| crystal | space group | functional | mean distance from Ta to its 12 nearest neighbours [Å] |
|---|---|---|---|
| Ta$_{2}$VRu$_{3}$Co$_{3}$Pt$_{3}$ | #2 | DFT-r2SCAN | 2.691 |
| TaNb$_{2}$Au$_{6}$Ga$_{3}$ | #65 | DFT-r2SCAN | 2.909 |